{"formula": "orthorhombic lanthanum dititanate", "sg": "No. 36", "xc": "HSE06", "calculated band gap [eV]": 4.5, "experiment": "La2Ti2O7 (monoclinic perovskite, P21): band gap 3.8 eV"}